Computed values

CuLaNiY [Amm2, #38], (010) facet, 5.6 Å film by r2SCAN -> surface formation energy 1.18 J/m2
InSe₂, neutral vacancy on the In sublattice (VIn) in a sheet, 24-atom cell by r²SCAN+D3(BJ)-ATM (remark: doubtful) -> work function φ 5.59 eV
As₂GaIn₅P₄ [P-4m2, #115], S incorporated on the P sublattice (SP) (next to 4 In), 1 in 8 by LDA -> substitution energy E_sub -0.13 eV
S₃SeZr₂ [C2/m, #12], Te incorporated on the Se sublattice (TeSe), 1 in 6 by r²SCAN+D3(BJ) -> calculated largest energy gap near the Fermi level 0.735 eV, calculated HOMO-LUMO energy gap ΔEHL 0.735 eV